crystal & space group & method & result \\
\hline
Pt$_2$CuZn & I4/mmm, #139 & r²SCAN & density 15.63 g/cm³; cohesive energy 4.60 eV/atom; states at Fermi level 0.33 per eV per atom \\
RbPbI3 & Cmcm & r2SCAN+rVV10 & energy of formation -1.15 eV/atom \\
ZnCrWO$_7$ & P2$_1$, #4 & r²SCAN & volume 16.4 Å³/atom \\
KFe$_4$GeO$_8$ & P3, #143 & r²SCAN & largest atomic moment 3.60 μB; magnetisation 0.61 T \\
Rb$_2$PtBr$_4$ & P4/mmm, #123 & HSE06 & calculated band gap 2.92 eV \\
(SOCl$_2$)$_2$(Cl$_2$) & P-1, #2 & r2SCAN+D4 & volume 25.2 Å³/atom \\
RbKNaSb & F-43m & r2SCAN+rVV10 & volume 33.6 Å³/atom \\
MnCrF$_6$ & P-1, #2 & PBE & energy of formation -2.51 eV/atom \\
Fr2MnTeO6 & P-6m2 & r2SCAN+U & density 6.16 g/cm³; energy above competing phases 39 meV/atom \\
Ba2PbTiO6 & P4mm & r2SCANh & calculated least direct gap 2.86 eV; density 7.28 g/cm³; energy above competing phases 5 meV/atom \\
LiCuCrO$_4$ & I-4, #82 & r²SCAN & calculated band gap 0.76 eV \\
Li$_2$Mn(OH)$_6$ & P-3, #147 & r2SCAN+rVV10 & largest atomic moment 2.54 μB; magnetisation 0.00 T; lead of parallel spins over the best other order -2 meV per magnetic atom \\
CaPbTi$_2$O$_6$ & I4mm, #107 & r²SCAN & net moment 0.00 μB/atom \\
K$_2$TcI$_6$ & P2$_1$/c, #14 & r2SCAN+rVV10 & energy of formation -0.90 eV/atom \\
half-Heusler TiPtSn & F-43m & HSE06 & calculated least direct gap 2.18 eV \\
VMo$_3$ & Fm-3m, #225 & r²SCAN & shear modulus 108 GPa; Young's modulus 284 GPa \\